Computed values

Within HSE06, N_O in the TaC(001)/m-HfO2(001)/TaC(001) stack (2.1 Å from the outermost atomic plane of the electrode at interface 1, coordinated by 2 Hf and 1 Ta, 7.5×10¹³ cm⁻²) (remark: one site in one model; not checked against measurements) is found to have a formation energy at the electrode's Fermi level (against N2 molecules and O2 molecules) of 3.09 eV.
Within LAK, Al-for-Zr substitution in a monoclinic ZrO2(010) stack with TiN(001) electrodes on both sides (2.4 Å from the outermost atomic plane of the electrode at interface 1, coordinated by 1 N and 6 O, 9.2×10¹³ cm⁻²) (remark: one site in one model; not checked against measurements) is found to have a formation energy at the electrode's Fermi level (against fcc Al and hcp Zr) of 1.88 eV.
Within HSE06, interstitial O in a stack with an a-Al2O3 dielectric and Mo(110) top and bottom electrodes (interface #1, 2.1 Å from the electrode's outermost atomic layer, 8.9×10¹³/cm²) (remark: one site in one model; not checked against measurements) is found to have a formation energy at the electrode's Fermi level (against O2 molecules) of -4.15 eV.
interstitial F in a stack of amorphous HfO2 between TiN(001) electrodes with 5.2 more O per nm² (2.5 Å from the electrode's outer plane at interface 1, 8.6×10¹³ per cm²) was studied in r2SCAN (remark: one site in one model; includes a wider rearrangement of the stack; not checked against measurements), where its formation energy at the electrode's Fermi level (against F2 molecules) equals -2.68 eV.
Within HSE06, interstitial O in a stack of amorphous HfO2 and amorphous SiO2 between TiN(001) electrodes with 1.7 more O per nm² (10.5 Å from the electrode's outer plane at interface 1 (with the amorphous HfO2) and 1.7 Å from the boundary between the oxides, in the amorphous HfO2, 8.6×10¹³ per cm²) (remark: one site in one model; the defect moves or rebonds away from this site; includes a wider rearrangement of the stack; only one void was searched; not checked against measurements) is found to have a formation energy at the electrode's Fermi level (against O2 molecules) of -5.40 eV.
Within PBEsol, F in place of O in the W(001)/Hf0.5Zr0.5O2 (orthorhombic)/W(001) heterostructure (2.2 Å from the outermost atomic plane of the electrode at interface 2, coordinated by 1 W and 2 Zr, 7.5×10¹³ cm⁻²) (remark: one site in one model; includes a wider rearrangement of the stack; not checked against measurements) is found to have a formation energy at the electrode's Fermi level (against F2 molecules and O2 molecules) of 0.27 eV.
Within HSE06, O_N in the TaN(001)/m-HfO2(001)/TaN(001) stack (in the interfacial atomic layer of the electrode at interface 1, 5 Ta nearest neighbours, areal density 7.5×10¹³ cm⁻²) (remark: one site in one model; not checked against measurements) is found to have a formation energy at the electrode's Fermi level (against O2 molecules and N2 molecules) of -1.25 eV.
Within HSE06, V_N in an amorphous-Ta2O5 stack between TiN(001) electrodes (N = 8.6×10¹³ cm⁻², inside the electrode at 4.2 Å from interface 1, first shell of 6 Ti) (remark: one site in one model; not checked against measurements) is found to have a formation energy at the electrode's Fermi level (against N2 molecules) of 2.57 eV.
La in place of Zr in the TiN(111)/Hf0.5Zr0.5O2 (orthorhombic)/TiN(111) heterostructure with a surplus of 5.6 O per nm² (z = 2.9 Å from the electrode's outer plane, interface 2, 6 O coordination, 6.3×10¹³ cm⁻²) was studied in PBEsol (remark: one site in one model; not checked against measurements), where its formation energy at the electrode's Fermi level (against double hcp La and hcp Zr) equals -0.58 eV.
interstitial O in a stack with an a-Al2O3 dielectric and Ru(0001) top and bottom electrodes (3.5 Å into the electrode, measured from interface 1, 10.5×10¹³/cm²) was studied in PBEsol (remark: one site in one model; not checked against measurements), where its formation energy at the electrode's Fermi level (against O2 molecules) equals 0.87 eV.
Within PBEsol, a Ti vacancy in a stack of amorphous HfO2 between Ti3AlC(001) electrodes (in the outermost electrode layer at interface 1, site coordinated by 4 Al, 1 C and 1 O, areal density 7.2×10¹³ cm⁻²) (remark: one site in one model; includes a wider rearrangement of the stack; not checked against measurements) is found to have a formation energy at the electrode's Fermi level (against hcp Ti) of 2.92 eV.
interstitial H in a stack of amorphous Al2O3 sandwiched between TiN(001) electrodes (interface #1, 1.1 Å from the electrode's outermost atomic layer, 8.6×10¹³/cm²) was studied in PBEsol (remark: one site in one model; its own relaxation would lower it; not checked against measurements), where its formation energy at the electrode's Fermi level (against H2 molecules) equals 0.70 eV.
Within LAK, interstitial O in a stack with an a-HfO2 dielectric and Pt(111) top and bottom electrodes (interface #1, 1.7 Å from the electrode's outermost atomic layer, 9.9×10¹³/cm²) (remark: one site in one model; the defect moves or rebonds away from this site; includes a wider rearrangement of the stack; run without spin; not checked against measurements) is found to have a formation energy at the electrode's Fermi level (against O2 molecules) of -1.64 eV.
substitutional Al at the Si site in an amorphous SiO2 stack between Mo(110) electrodes with 1.8 extra O/nm² (within the amorphous SiO2 layer, d = 3.2 Å from the electrode's outermost plane, interface 1, 4 O neighbours, 8.9×10¹³ cm^-2) was studied in LAK (remark: one site in one model; includes a wider rearrangement of the stack; not checked against measurements), where its formation energy at the electrode's Fermi level (against fcc Al and Si) equals -1.48 eV.
Within r2SCAN, substitutional La at the Si site in an amorphous SiO2 stack between Ru(0001) electrodes with 1.1 extra O/nm² (z = 2.8 Å from the electrode's outer plane, interface 1, 4 O coordination, 10.5×10¹³ cm⁻²) (remark: one site in one model; includes another atom's leaving its site; not checked against measurements) is found to have a formation energy at the electrode's Fermi level (against double hcp La and Si) of -1.85 eV.
Within PBEsol, La_Al in an amorphous-Al2O3 stack between TaN(001) electrodes carrying 4.8×10¹⁴ additional O per cm² (z = 2.6 Å from the electrode's outer plane, interface 1, 4 O coordination, 8.0×10¹³ cm⁻²) (remark: one site in one model; includes a wider rearrangement of the stack; not checked against measurements) is found to have a formation energy at the electrode's Fermi level (against double hcp La and fcc Al) of -1.28 eV.
O_i in the W(110)/a-SiO2/W(110) stack with 1.8 excess O per nm² (interface #1, 1.2 Å from the electrode's outermost atomic layer, 8.8×10¹³/cm²) was studied in HSE06 (remark: one site in one model; not checked against measurements), where its formation energy at the electrode's Fermi level (against O2 molecules) equals -4.01 eV.
substitutional F at the O site in an amorphous SiO2 stack between TaN(001) electrodes with 4.0 extra O/nm² (2.5 Å from the outermost atomic plane of the electrode at interface 1, coordinated by 1 Si and 1 Ta, 8.0×10¹³ cm⁻²) was studied in r2SCAN (remark: one site in one model; not checked against measurements), where its formation energy at the electrode's Fermi level (against F2 molecules and O2 molecules) equals 0.30 eV.
Within PBEsol, interstitial O in a stack with an a-HfO2 dielectric and Ru(0001) top and bottom electrodes (3.5 Å into the electrode, measured from interface 1, 10.5×10¹³/cm²) (remark: one site in one model; not checked against measurements) is found to have a formation energy at the electrode's Fermi level (against O2 molecules) of 0.79 eV.
Mg_Hf in an MIM capacitor (monoclinic HfO2(010) dielectric, Mo(110) electrodes, 5.6 extra O/nm²) (in m-HfO2, 3.2 Å from the outermost atomic plane of the electrode at interface 1, coordinated by 7 O, 9.4×10¹³ cm⁻²) was studied in r2SCAN (remark: one site in one model; not checked against measurements), where its formation energy at the electrode's Fermi level (against hcp Mg and hcp Hf) equals 2.21 eV.